crystal; symmetry; system; method; remark; result
Ru2Ta2C3; C2/m; -; r2SCAN; -; "crystal density 12.06 g/cm³; mean distance to the closest neighbouring atom 2.089 Å; lattice constant a 10.26 Å; length of lattice vector b 3.206 Å; cell parameter along the c axis 5.210 Å; β (conventional cell) 105.3 deg"
TaW2Pb; Ama2, orthorhombic; -; PBEsol; -; D(E) averaged from about 0.2 eV below to about 0.2 eV above EF 0.481 states/eV per atom
HgCd2Te3; Cm, monoclinic; same cell size and shape as HgZn2Te3; HSE06; -; calculated E_gap 1.49 eV
ordered Cd0.6Hg0.4Se; Imm2, orthorhombic; -; PBEsol; -; "crystal density 6.592 g/cm³; mean distance to the closest neighbouring atom 2.643 Å; lattice constant a 4.326 Å; length of lattice vector b 21.59 Å; cell parameter along the c axis 6.113 Å; average of the 4 shortest interatomic distances from the Hg site 2.657 Å"
CrNi3; Pmmm, orthorhombic; (001) biaxial strain, ε∥ = +1.5%, ε⊥ = 0; optB86b-vdW; -; "mean Fermi speed 2.386 10⁵ m/s; spin polarisation near the Fermi level 2.41 %; maximum spin magnetic moment on a single atom 0.138 μ_B"
LuRu2GeSi; I4mm; -; PBEsol; -; formation energy from the elements -0.75 eV/atom
BiAs7S12; Pm, monoclinic; under biaxial strain of +1.6% in the (010) plane; B3PW91; -; calculated E_gap 2.06 eV
NdOI; P4/nmm; -; HISS; -; calculated E_gap 4.77 eV
SnWS3Se; C2/m, monoclinic; -; r2SCAN+D3(BJ); -; formation energy from the elements -0.37 eV/atom
WPtS2Se2; Pm; -; HSE06+D3(BJ); doubtful: it includes the strain energy of another functional's geometry; formation energy from the elements -0.26 eV/atom
LiSeAsS; Cm; -; LDA; -; formation energy from the elements -0.66 eV/atom
Cd5Al2; C2/c; -; PBEsol; -; cell volume per atom 20.0 Å³ per atom
ordered Co2AlSi1.5Ge0.5; Cm, monoclinic; -; PBEsol; -; cell volume per atom 12.3 Å³ per atom
G-phase MnAl12; -; -; LDA; -; D(E) averaged from about 0.4 eV below to about 0.4 eV above EF 0.296 states/eV per atom
cubic BaFeO3; -; -; optPBE-vdW; -; "D(E) averaged from about 0.2 eV below to about 0.2 eV above EF 0.250 states/eV per atom; spin polarisation near the Fermi level -21.90 %; maximum spin magnetic moment on a single atom 2.847 μ_B"
Be2SeS; P-4m2; -; HSE06; -; calculated E_gap 3.44 eV